Computed values

We ran HISS on PtAu₂InBi intermetallic (space group P3m1, no. 156) and found that its DOS within ~0.2 eV of E_F is 0.292 states/eV per atom.

We ran r2SCAN on PdNiAu6 (space group I4/mmm) (-1% biaxial strain in the (001) plane) and found that its (001) out-of-plane strain is 1.872 %.

We ran PET-OMAD-S (machine-learned potential) on barium strontium copper silicide (BaSrCu₂Si₂) (space group P-6m2, no. 187) and found that its isotropic shear modulus μ (Hill approximation) is 20.07 GPa, its Hill Young's modulus E_H is 53.67 GPa, its elastic stiffness c11 is 88.96 GPa, its elastic stiffness c12 is 60.61 GPa, its elastic stiffness c13 is 30.66 GPa and its elastic stiffness c33 is 80.29 GPa.

When chromium vanadium hafnium nitride (CrVHfN₃) (space group P3m1, no. 156) is calculated with PBEsol, the mean atomic volume is 9.5 A^3/atom.